DFT results

compound & case & functional & remark & sum of Bi atomic spin populations [electrons] & sum of S atomic spin populations [electrons] & sum of Si atomic spin populations [electrons] \\
\hline
Si & complex of a substitutional Bi impurity and a substitutional S impurity (Bi$_\text{Si}$–S$_\text{Si}$), net charge 0, electron spin 1/2, roughly Cs local symmetry & HSE & probably depends on the cell's size & 0.01 & 0.04 & 0.96 \\